Simulation summary

Formula  Space group  Theory  Remark  net magnetization [Bohr magnetons per atom]
Nb₃Se₂  No. 139  r2SCAN+rVV10  -  0.00
ZrTiNi₂H₆  No. 38  r2SCAN meta-GGA  -  0.00
InGeO₃  No. 162  r2SCAN meta-GGA  -  0.00
Fe₁₅O₁₆  No. 1  r2SCAN+U  -  0.13
Sn₅Te₆  No. 166  rev-vdW-DF2  -  0.00
ZnTi₅N₆  No. 12  r2SCAN meta-GGA  -  0.00
Ag₈Se  No. 139  r2SCAN meta-GGA  -  0.00
ScMn2BC  Cmcm  r2SCAN meta-GGA  the magnetic order is undecided  0.00